DFT results

When Ga$_{2}$O$_{14}$P$_{4}$Sr [P$\bar{1}$, No. 2] is calculated with r2SCAN, the stiffness matrix element C$_{45}$ is 7.0 GPa, the stiffness matrix element C$_{46}$ is 4.6 GPa and the stiffness matrix element C$_{56}$ is 4.6 GPa.

When C$_{7}$H$_{3}$NO$_{4}$Pb [P2$_{1}$/c, No. 14] is calculated with r²SCAN+rVV10, the stiffness matrix element C$_{11}$ is 39.0 GPa, the stiffness matrix element C$_{12}$ is 20.7 GPa, the stiffness matrix element C$_{13}$ is 24.3 GPa, the stiffness matrix element C$_{22}$ is 22.6 GPa, the stiffness matrix element C$_{23}$ is 17.7 GPa and the stiffness matrix element C$_{33}$ is 59.5 GPa.

When As$_{4}$Ni$_{4}$TiZr$_{2}$ [Pm, No. 6] is calculated with r2SCAN, the stiffness matrix element C$_{46}$ is -3.5 GPa.

We ran r2SCAN on Ti2Pd6Pt [C2/m] and found that its stiffness matrix element C$_{46}$ is 6.0 GPa.